{"compound": "Cr2InMnO6", "space_group": "P1", "method": "r2SCAN+U", "one-dimensional r.m.s. amplitude of vibration of manganese atoms at 298 K [Å]": 0.059, "one-dimensional r.m.s. amplitude of vibration of indium atoms at 298 K [Å]": 0.063, "one-dimensional r.m.s. amplitude of vibration of chromium atoms at 298 K [Å]": 0.056, "one-dimensional r.m.s. amplitude of vibration of oxygen atoms at 298 K [Å]": 0.070}
{"compound": "Mg(BH4)2", "space_group": "P42nm", "method": "DFT-r2SCAN", "remark": "signs depend on the cell's orientation", "second-order nonlinear coefficient d33 [pm/V]": 0.53, "second-order nonlinear coefficient d31 [pm/V]": -0.31}